First-principles data

With r2SCAN+rVV10, we obtain for MoSi2-type Ti₂Pd an E_form of -0.45 eV atom⁻¹. Calculations on K₃ScAs₂ (Ibam, No. 72) with r2SCAN+rVV10 yield a cell volume per atom of 33.3 Å^3/atom. With G0W0 from r2SCAN, we obtain for CsLiWO4 (Cc) a min. Eg^dir (G0W0, r2SCAN start) of 7.38 eV and an Eg,dir − Eg (G0W0 on r2SCAN) of 0.00 eV. Calculations on Ti2RhGa8 (P4/mmm) with r²SCAN yield a computed VBM–CBM gap of 0.00 eV. With r²SCAN, we obtain for KAu(IO3)4 (C2) a cell volume per atom of 16.3 Å^3/atom. Calculations on a Zr₁₂P₁₃Se₁₁(001) slab (Pmm2, No. 25) with r2SCAN+rVV10 yield a surface formation energy of 0.30 J m-2. With r2SCAN+rVV10, we obtain for the (001) surface of LaB2C2 (P4/mbm) (another cut) a surface formation energy of 2.01 J m-2. Calculations on PbBiSbO₆ (P312, No. 149) with r2SCAN+rVV10 yield a ρ of 8.28 g/cm^3, a decomposition energy (negative if stable) of 52 meV atom⁻¹ and a crystal binding energy relative to isolated atoms of 4.19 eV atom⁻¹. With our DFT code (LDA), we obtain for a slab of Ge(111) (surface site fractions ⅔ Cl and ⅓ N, lattice strain +1%) a grafting energy E_graft of 0.772 eV per site, an IP of 5.89 eV and an electron affinity of 5.89 eV. With r²SCAN, we obtain for CaCdN (P4/nmm) a ρ of 5.25 g/cm^3, a decomposition energy (negative if stable) of 42 meV atom⁻¹, a crystal binding energy relative to isolated atoms of 3.18 eV atom⁻¹ and a DOS at the Fermi level of 0.42 per eV per atom. With r²SCAN, we obtain for tetragonal pentavanadium trisilicide an E_form of -0.62 eV atom⁻¹. In the lab, V5Si3 (I4/mcm) shows a formation enthalpy of -395 kJ/mol, or -0.512 eV/atom. With r2SCAN+rVV10, we obtain for the (011) surface of K2HoCl5 (Pnma) an energy of adsorption of CO using the density functional chosen for this attempt of -0.43 eV. Calculations on NaGaSnS4 (I-4) with r²SCAN yield a total magnetic moment per atom of 0.00 Bohr magnetons per atom. Calculations on 10^18 cm⁻³ Al-doped silicon grown at a temperature of 700 °C with VASP (PBEsol with hybrid band edges) (remark: in holes, at the solubility limit) yield a log₁₀ of the upper limit on doping in cm⁻³ of 18.14. Calculations on a CsPd₃Bi₂(112̄1) slab (P6/mmm, No. 191) with r2SCAN+rVV10 yield a surface formation energy of 0.45 J m-2. With r²SCAN, we obtain for MoTcAs (Pnma, No. 62) a computed VBM–CBM gap of 0.00 eV. Calculations on W₃ReGeAs₅ (Cm, No. 8) with r²SCAN yield a total magnetic moment per atom of 0.00 Bohr magnetons per atom. Calculations on a CsCaAl₆Si₂(001) slab (P4/mmm, No. 123) with GGA-PBE yield a workfunction of 1.44 eV. With r²SCAN, we obtain for CaNd₄S₅F₄ (P4/nmm, No. 129) a cell volume per atom of 18.8 Å^3/atom. Calculations on RbBiCl4 (P2/c) with r2SCAN+rVV10 yield a ρ of 3.76 g/cm^3, a decomposition energy (negative if stable) of 29 meV atom⁻¹ and a crystal binding energy relative to isolated atoms of 3.05 eV atom⁻¹. With r2SCAN energies of spin-polarised determinants, we obtain for diamond NV⁻ (cap Ge, ε = (−1.4, +0.4, +1)%) a ΔEST (singlet minus triplet) of 0.19 eV. Calculations on Si with 3 Si atom(s) removed and 2 B atom(s) added (charge state −2, configuration 633730) with our DFT code (PBEsol) yield an E − E_start of -0.40 eV. Calculations on Se-doped Al₄₈N₄₈ under +1% strain with VASP (PBEsol, Makov-Payne) yield a depth of the (+/−) level of -0.184 eV, an effective Hubbard U of the defect of 0.485 eV and a vertical ionization energy of the defect of 0.519 eV. Calculations on the (001) surface of TlBF4 (Pnma) with band alignment in G0W0 (on r2SCAN's bands) yield a G₀W₀ ionisation potential (IP) of 10.35 eV and a G0W0 electron affinity of the most stable surface of 1.00 eV.